Q: What does r²SCAN + SOC give for conduction electrons in wurtzite-derived Zn2PN3?
A: The thermoelectric power (TEP) at 300 K with doping of 1e+18 per cubic centimetre is -352 uV/K, the thermoelectric power (TEP) at 300 K with doping of 1e+19 per cubic centimetre is -167 uV/K and the thermoelectric power (TEP) at 300 K with doping of 1e+20 per cubic centimetre is -48 uV/K.